Task: estimate the transition-state theory on CCSD(T)//PBE0-D3(BJ) result for the gas-phase reaction S(NEtMe)2 → S(NHMe)(NEtMe) + C2H4 (remark: not checked against measurements).
Answer: lg(k∞/s⁻¹) at T = 200 °C -18.1, lg(k∞/s⁻¹) at T = 300 °C -12.6 and lg(k∞/s⁻¹) at T = 400 °C -8.7

Task: estimate the transition-state theory on r2SCAN-D4//PBE0-D3(BJ) result for the gas-phase reaction Sb(NiPr2)3 → SbH(NiPr2)2 + iPrN=CMe2 (remark: not checked against measurements).
Answer: lg(k∞/s⁻¹) at T = 200 °C -8.4, lg(k∞/s⁻¹) at T = 300 °C -4.6 and lg(k∞/s⁻¹) at T = 400 °C -1.9

Task: estimate the transition-state theory on CCSD(T)//PBE0-D3(BJ) result for the gas-phase reaction Ge(nBu)Cl3 → GeHCl3 + C4H8 (C4H8: 1-butene) (remark: not checked against measurements).
Answer: lg(k∞/s⁻¹) at T = 200 °C -24.0, lg(k∞/s⁻¹) at T = 300 °C -17.5 and lg(k∞/s⁻¹) at T = 400 °C -12.9

Task: estimate the transition-state theory on CCSD(T)//PBE0-D3(BJ) result for the gas-phase reaction BiH2(NCO) → BiH + HNCO (remark: not checked against measurements; the products need a change of spin).
Answer: lg(k∞/s⁻¹) at T = 200 °C -3.9, lg(k∞/s⁻¹) at T = 300 °C -0.9 and lg(k∞/s⁻¹) at T = 400 °C 1.3

Task: estimate the transition-state theory on CCSD(T)//PBE0-D3(BJ) result for the gas-phase reaction SiMe3(iPr) → SiHMe3 + propene (remark: not checked against measurements).
Answer: lg(k∞/s⁻¹) at T = 200 °C -28.8, lg(k∞/s⁻¹) at T = 300 °C -21.5 and lg(k∞/s⁻¹) at T = 400 °C -16.3

Q: What does transition-state theory on ωB97M(2)//PBE0-D3(BJ) give for the gas-phase reaction GeMe3(OiPr) → GeMe3(OH) + propene (remark: not checked against measurements)?
A: The lg(k∞/s⁻¹) at T = 200 °C is -15.3, the lg(k∞/s⁻¹) at T = 300 °C is -10.2 and the lg(k∞/s⁻¹) at T = 400 °C is -6.6.

Task: estimate the transition-state theory on PBE0-D3(BJ) result for the gas-phase reaction LiEt → LiH + C2H4 (remark: not checked against measurements; the saddle lies below the separated products).
Answer: lg(k∞/s⁻¹) at T = 200 °C 4.9, lg(k∞/s⁻¹) at T = 300 °C 6.3 and lg(k∞/s⁻¹) at T = 400 °C 7.3

Q: What does transition-state theory on CCSD(T)//PBE0-D3(BJ) give for the gas-phase reaction BiH2(OiPr) → BiH2(OH) + propene (remark: not checked against measurements)?
A: The lg(k∞/s⁻¹) at T = 200 °C is -13.8, the lg(k∞/s⁻¹) at T = 300 °C is -9.0 and the lg(k∞/s⁻¹) at T = 400 °C is -5.6.